With rev-vdW-DF2, we obtain for atomic fluorine incorporated interstitially just below the Al-terminated (100) facet of NiAl (the most weakly bound atom of an adsorbed layer of 10.6 F atoms/nm² (7 per cell), with the others left on the surface, most stable site 2.15 to 4.3 Å deep) (remark: this method missed its lab check on pure metals; reference state: metastable, as a structure with a displaced host atom lies lower) an energy relative to F on the surface of 4.16 eV.
With RPBE on rescaled rev-vdW-DF2 geometries, we obtain for subsurface F_i beneath Co/Si-terminated CoSi₂(110) (the most weakly bound atom of an adsorbed layer of 4.9 F atoms/nm² (4 per cell), with the others left on the surface, most stable site 2.15 to 4.3 Å deep) (remark: the same calculation in rev-vdW-DF2 missed its lab check on pure metals; metastable, as a structure with another adatom moved lies lower) an energy relative to F on the surface of 3.38 eV.